DFT results

monoclinic Be-Hf-Mn compound Be24HfMn (space group C2/m), neutral Be vacancy defect (site 1 of 10), 26-atom cell, μi = μi(pure element) by MACE-MPA-0 (machine-learned potential) -> formation enthalpy 1.90 eV
monoclinic Al3AsGa2Sb4 (space group Cm), neutral Ga vacancy defect (next to 4 Sb), 30-atom cell, μi = μi(pure element) by PET-OMat-S (machine-learned potential) -> formation enthalpy 2.09 eV
cubic hafnium cobalt germanide (Hf4Co7Ge6) (space group Im-3m), neutral Co vacancy defect (4-fold site), 34-atom cell, μi = μi(pure element) by PBE (remark: doubtful: it includes the strain energy of another functional's geometry) -> formation enthalpy 1.41 eV
rhombohedral bismuth indium gallium oxide (BiIn2GaO6) (space group R3), neutral In vacancy defect (site 1 of 2), 30-atom cell, μi = μi(pure element) by LDA (remark: doubtful: it includes the strain energy of another functional's geometry) -> formation enthalpy 6.16 eV
trigonal ordered Ga0.625Al0.375Se (space group P3m1), neutral Al vacancy defect (site 1 of 3), 48-atom cell, μi = μi(pure element) by r2SCAN+D3(BJ)-ATM (remark: doubtful: it includes the strain energy of another functional's geometry) -> formation enthalpy 2.69 eV
GeSb2Te4, neutral Sb vacancy defect (site 1 of 2) in a sheet, 28-atom cell, μi = μi(pure element) by PBE -> formation enthalpy 0.96 eV
TaNbCN (space group R3m), neutral Ta-on-Nb antisite, 28-atom cell, from the pure elements by PBE -> formation enthalpy 0.11 eV
orthorhombic ordered Mg0.2Zn0.8O (space group Imm2), neutral Zn vacancy defect (site 2 of 2), 30-atom cell, μi = μi(pure element) by PET-OMat-S (machine-learned potential) -> formation enthalpy 5.43 eV